Simulation summary

Q: What does DFT-PBEsol give for the manganese ruthenium indium carbide Mn₃Ru₃In₂C₂ [P4mm]?
A: The density of states within about 0.2 eV of the Fermi level is 0.647 states/eV per atom, the spin polarisation near the Fermi level is -20.77 % and the largest spin moment on one atom is 2.541 μB.

Q: What does DFT (r2SCAN) give for tantalum monocarbide [P6₃/mmc] (under 3 GPa)?
A: The density of states within about 0.2 eV of the Fermi level is 0.390 states/eV per atom.